Calculated properties

| Crystal | Symmetry | Case | Theory | DOS near E_F (about ±0.4 eV) [states/eV per atom] |
|---|---|---|---|---|
| triclinic RhY3Ge3 | P-1 | indium-on-germanium substitution (next to 1 Ge, 3 Rh and 5 Y), 1 out of 12 | PBEsol | 0.603 |